Computed values

crystal; space group; system; theory; remark; highest optical phonon frequency at Γ [1/cm]
ScWN3; Pm, #6; -; DFT (PBEsol); without LO-TO splitting; 908
Ti2PtN; R-3m, #166; in the Ti2RhN lattice; DFT (PBEsol); without LO-TO splitting; 645
LaTi2PdIr; I4mm, #107; -; DFT (PBEsol); without LO-TO splitting; 278
K2CaH3F; Immm, #71; +0.5% equibiaxial strain in (001); PBEsol+D4; without LO-TO splitting; 1267
KLi2P; Pmmn, #59; -; DFT (PBEsol); without LO-TO splitting; 476
CrPt5; P-62m, #189; -; DFT (r2SCAN); "not the ground state; without LO-TO splitting"; 193
MgHg3S2Te2; Pm; -0.8% biaxial strain in the (001) plane; SevenNet-l3i5 (machine-learned potential); without LO-TO splitting; 306
WMo3S6Te2; P3m1, #156; +1.2% equibiaxial strain in (0001); r²SCAN+rVV10; without LO-TO splitting; 452
Zr2SnS5Se; P3m1, #156; -; r²SCAN+D3(BJ); without LO-TO splitting; 355
Li3TaO4; I-42m, #121; -; PET-OMat-S (machine-learned potential); without LO-TO splitting; 813
PbCd2ZnSe4; Pm, #6; -1.2% equibiaxial strain in (001); DFT (r2SCAN); without LO-TO splitting; 212
Ga5AlAs4Sb2; Pmm2; on the lattice of Ga5AlP4Sb2; MACE-MPA-0 (machine-learned potential); without LO-TO splitting; 369
B19 TiPt; Pmma, #51; uniaxial strain ε = +3% along [001]; DFT (r2SCAN); without LO-TO splitting; 258
La2NiZn; Amm2, #38; -1.5% equibiaxial strain in (001); PET-OMat-S (machine-learned potential); without LO-TO splitting; 178
TaAu; P4/mmm, #123; -; DFT (LDA); without LO-TO splitting; 157
HfPtCuSi2; I-4m2; -; MACE-MPA-0 (machine-learned potential); without LO-TO splitting; 514